With r²SCAN, we obtain for amorphous Co₆₈Fe₁₄Nb₁₈ (remark: a learned potential made the glass; some cells are partly ordered) a harmonic specific heat at 500 K of 0.375 J g⁻¹ K⁻¹ and a harmonic specific heat at 600 K of 0.379 J g⁻¹ K⁻¹. With r²SCAN, we obtain for amorphous Hf83Pb12Si5 oxide (remark: a learned potential made the glass) a dielectric constant κ (static) of 17.501. Calculations on amorphous Si₀.₇Al₀.₂₂Zr₀.₀₈OxNy (N/(N+O) = 0.44) with r²SCAN (remark: a learned potential made the glass) yield a dielectric constant κ (static) of 8.338. Calculations on amorphous Ge₅Sb₂₆Te₆₉ with r2SCAN+rVV10 (remark: a learned potential made the glass) yield a mass density (ρ) of 5.86 g cm⁻³. With r2SCAN+rVV10, we obtain for amorphous Si₀.₈₂Al₀.₁₈OxNy (N/(N+O) = 0.68) (remark: a learned potential made the glass) a harmonic specific heat at 100 K of 0.181 J g⁻¹ K⁻¹, a harmonic specific heat at 150 K of 0.336 J g⁻¹ K⁻¹, a harmonic specific heat at 200 K of 0.479 J g⁻¹ K⁻¹, a harmonic specific heat at 250 K of 0.603 J g⁻¹ K⁻¹, a harmonic specific heat at 300 K of 0.707 J g⁻¹ K⁻¹ and a harmonic specific heat at 400 K of 0.863 J g⁻¹ K⁻¹. With r2SCAN+rVV10, we obtain for amorphous Al₂O₃-SiO₂-ZrO₂ (33.6 mol% SiO₂ and 32.2 mol% ZrO₂, balance Al₂O₃) (remark: a learned potential made the glass; this method failed its lab check; its conductivities tend to be low) an AF thermal conductivity at 600 K of 1.23 W m⁻¹ K⁻¹. Calculations on amorphous Ga₀.₃₄In₀.₃₃Zn₀.₃₃O₁.₃₃₅ with r2SCAN+rVV10 (remark: a learned potential made the glass; this method failed its lab check; its conductivities tend to be low) yield a thermal conductivity at 300 K from Allen-Feldman theory of 0.778 W m⁻¹ K⁻¹ and a thermal diffusivity (300 K) of 0.302 mm²/s. With HSE, we obtain for an Au-on-Y substitution in amorphous Y₀.₄O₀.₆ (remark: this method failed its lab check; a learned potential made the glass) a standard deviation over sites of the 0/-1 transition level above the valence band edge of 0.26 eV, a standard deviation over sites of the -1/-2 transition level above the valence band edge of 0.24 eV and a standard deviation over sites of the 0/-2 transition level above the valence band edge of 0.22 eV. With r2SCAN+rVV10, we obtain for amorphous Zn₀.₇₉Sn₀.₂₁O₁.₂₁ (remark: a learned potential made the glass) a mean Born effective charge (BEC) on oxygen atoms of -2.05 e, a mean Born effective charge (BEC) on tin atoms of 3.87 e and a mean Born effective charge (BEC) on zinc atoms of 2.12 e. Calculations on amorphous As₉Ge₁₁P₁₂Se₆₈ with r2SCAN+rVV10 (remark: a learned potential made the glass) yield a mass density (ρ) of 4.060 g cm⁻³, a Young's modulus of 16.339 GPa, a ⟨CN⟩ of 2.433, an average bond length of 2.361 Å and a ΔE_form of -0.060 eV per atom. Calculations on amorphous Al57Si36P7 oxide with r2SCAN+rVV10 (remark: a learned potential made the glass) yield a mass density (ρ) of 2.61 g cm⁻³. Calculations on amorphous Ag₆Cu₂₄Mg₇₀ with r²SCAN (remark: a learned potential made the glass; not converged) yield a Seebeck coefficient at 300 K of -5.1 μV/K. Calculations on Gd on Al's site in amorphous Al2O3 (mean over sites) with HSE (remark: this method failed its lab check; a learned potential made the glass; the carrier often lies away from the defect; often metastable) yield a transition level ε(0/-) measured from the VBM of 5.47 eV and a transition level ε(0/-) measured down from the CBM of -0.01 eV. With r2SCAN+rVV10, we obtain for amorphous In₂O₃-ZnO-Ga₂O₃-SnO₂ (26.7 mol% In₂O₃, 13.3 mol% SnO₂ and 6.7 mol% Ga₂O₃, balance ZnO) (remark: a learned potential made the glass) a harmonic specific heat at 100 K of 0.189 J g⁻¹ K⁻¹, a harmonic specific heat at 150 K of 0.272 J g⁻¹ K⁻¹, a harmonic specific heat at 200 K of 0.335 J g⁻¹ K⁻¹, a harmonic specific heat at 250 K of 0.381 J g⁻¹ K⁻¹, a harmonic specific heat at 300 K of 0.413 J g⁻¹ K⁻¹ and a harmonic specific heat at 400 K of 0.453 J g⁻¹ K⁻¹. With r2SCAN+rVV10, we obtain for amorphous Si77B23 oxynitride with 50% N (remark: a learned potential made the glass) a mass density (ρ) of 2.568 g cm⁻³, a Young's modulus of 136.444 GPa, an average cation coordination number of 3.731, an average bond length of 1.644 Å and a ΔE_form of -1.823 eV per atom. With r2SCAN+rVV10, we obtain for amorphous Hf₀.₈₅Al₀.₁₅OxNy (N/(N+O) = 0.22) (remark: a learned potential made the glass) a mean Born effective charge (BEC) on aluminum atoms of 2.98 e, a mean Born effective charge (BEC) on hafnium atoms of 4.87 e, a mean Born effective charge (BEC) on nitrogen atoms of -3.07 e and a mean Born effective charge (BEC) on oxygen atoms of -2.52 e. With r2SCAN+rVV10, we obtain for amorphous Ge₁₂Sb₁₉Se₄₁Te₂₈ (remark: a learned potential made the glass) an electronic dielectric constant of 10.5 and a static dielectric constant κ of 23.4. With a learned potential, we obtain for amorphous Al70Si20Sc10 oxide a mass density (ρ) of 2.871 g cm⁻³, an atom density of 82.329 atoms/nm³ and an average cation coordination number of 4.490. Calculations on amorphous Zn₀.₅₈Sn₀.₂₆In₀.₁₆O₁.₃₄ with r2SCAN+rVV10 (remark: a learned potential made the glass) yield a harmonic specific heat at 100 K of 0.195 J g⁻¹ K⁻¹, a harmonic specific heat at 150 K of 0.280 J g⁻¹ K⁻¹, a harmonic specific heat at 200 K of 0.345 J g⁻¹ K⁻¹, a harmonic specific heat at 250 K of 0.391 J g⁻¹ K⁻¹, a harmonic specific heat at 300 K of 0.425 J g⁻¹ K⁻¹ and a harmonic specific heat at 400 K of 0.466 J g⁻¹ K⁻¹. Calculations on amorphous Si₀.₅Te₀.₅ with r2SCAN+rVV10 (remark: a learned potential made the glass) yield an electronic dielectric constant of 9.86 and a static dielectric constant κ of 14.2. With r2SCAN+rVV10, we obtain for amorphous Si₀.₆₃Y₀.₂₅Al₀.₁₂OxNy (N/(N+O) = 0.23) (remark: a learned potential made the glass; this method failed its lab check; its conductivities tend to be low) a thermal conductivity at 300 K from Allen-Feldman theory of 0.884 W m⁻¹ K⁻¹ and a thermal diffusivity (300 K) of 0.423 mm²/s. Calculations on a Si-on-Al substitution in amorphous Al₀.₅N₀.₅ (mean value for the sites sampled) with HSE (remark: this method missed its lab check in oxides; a learned potential made the glass; only 2 of 6 sites gave a value) yield an ε_vert(0→+1) − E_VBM of 1.14 eV, a vertical CTL (0 → +1) depth from the CBM of 2.37 eV, an ε_vert(0→-1) − E_VBM of 3.87 eV and a vertical CTL (0 → -1) depth from the CBM of -0.35 eV. Calculations on amorphous As43Te32Se25 with r2SCAN+rVV10 (remark: a learned potential made the glass) yield a mass density (ρ) of 4.995 g cm⁻³, a Young's modulus of 17.532 GPa, a ⟨CN⟩ of 2.466, an average bond length of 2.557 Å and a ΔE_form of 0.060 eV per atom. Calculations on amorphous C₀.₅₂Si₀.₂₅H₀.₂₃ (2.574 g/cm3) with r2SCAN+rVV10 (remark: a learned potential made the glass) yield a harmonic specific heat at 500 K of 1.20 J g⁻¹ K⁻¹ and a harmonic specific heat at 600 K of 1.32 J g⁻¹ K⁻¹.